{"compound": "Au2AgZn4", "space_group": "R-3m", "method": "GGA-PBEsol", "frequency of the lowest Γ-point optical mode (negative values denote imaginary frequencies) [1/cm]": 38.50}
{"compound": "MoAlN2", "space_group": "P3m1", "system": "(11-20) surface, 4.5 Å film", "method": "GGA-PBEsol", "surface formation energy [J m-2]": 1.59}
{"compound": "Cs2BaCd2Se4", "space_group": "C2/m, monoclinic", "system": "selenium-site sulfur (S_{Se}) (3-fold site), 1 in every 12 substituted", "method": "r²SCAN", "theoretical largest spacing between adjacent energy levels near the Fermi level [eV]": 1.921, "theoretical E_LUMO − E_HOMO [eV]": 1.921}
{"compound": "Bi3SbS6", "system": "(110) thin film, thickness t ≈ 8 Å (ordered-cell indices), Se substitution at the outermost S sites", "method": "HSE", "ionization potential [eV]": 5.52}
{"compound": "VIr8Ni2", "space_group": "P-1, triclinic", "system": "iridium-site copper (Cu_{Ir}) (site 4 of 4), 1 in every 24 substituted", "method": "r²SCAN", "substitution energy [eV]": 0.53}
{"compound": "HfCoAl", "space_group": "P-62m", "system": "(10-10) surface, 17.7 Å film", "method": "BLYP", "theoretical bandgap energy [eV]": 0.00}
{"compound": "Sb4SiSe2S6", "space_group": "R3m", "method": "r²SCAN", "theoretical bandgap energy [eV]": 1.04}
{"compound": "HfRh2Zn", "space_group": "P4/mmm, tetragonal", "system": "neutral zinc antisite on the rhodium site (Zn_{Rh}), 32 atoms per supercell, pure elements as reference", "method": "GGA-PBEsol", "E_form [eV]": 2.76}